DFT results

1. clean TiN(100) surface, reaction Ru(EtCp)(dmpd) → Ru(dmpd)* + EtCp* (Ru(EtCp)(dmpd) = (2,4-dimethylpentadienyl)(ethylcyclopentadienyl)ruthenium) at a full inhibitor layer of aniline (bound by aniline → C6H6N* + ½ H2; 4.5 per nm²), 1.78 nm² slab cell, gas phase at 10 Pa: transition-state theory on r²SCAN+rVV10 (remark: not checked against measurements; a structure isn't fully relaxed; a surface atom is drawn up, over an unknown barrier; from a constrained structure, not a true saddle; its electronic state is in doubt; the final products' energy is unknown; with estimated vibrations) log10 of net reaction events per site per second at 150 °C, disregarding competing reactions -60.2, log10 of net reaction events per site per second at 250 °C, disregarding competing reactions -48.9, log10 of net reaction events per site per second at 350 °C, disregarding competing reactions -41.2